Simulation summary

r2SCAN predicts that B3 Mo1 Nb1 (space group Cmcm) has a compression modulus of 307 GPa. r2SCAN predicts that Bi1 Pr2 Sn3 (space group Amm2) has a compression modulus of 57 GPa. r2SCAN predicts that CdGa2SnAs4 (space group I-4) has a compression modulus of 63 GPa. r2SCAN gives Cs1 Nd1 O2 (space group P6₃/mmc) a compression modulus of 76 GPa. r2SCAN+rVV10 gives MgP₄ (magnesium tetraphosphide) (space group P2₁/c) a compression modulus of 66 GPa. r2SCAN predicts that Zn5In2S8 (space group I-4m2) has a compression modulus of 59 GPa. r2SCAN+rVV10 predicts that Sc4C2S (space group Cmcm) has a compression modulus of 123 GPa. r2SCAN+rVV10 gives Ce2 Co1 Sb4 (space group P-4m2) a compression modulus of 62 GPa.